Computed values

r²SCAN+rVV10 run on BaCu2SnSe4 in Ama2 finished: density ρ = 5.56 g/cm^3, formation energy ΔEcp relative to the most competing phases = -1 meV/atom, energy of cohesion = 3.97 eV per atom [observed: density 5.501 g/cm³ (orthorhombic, X-ray density)]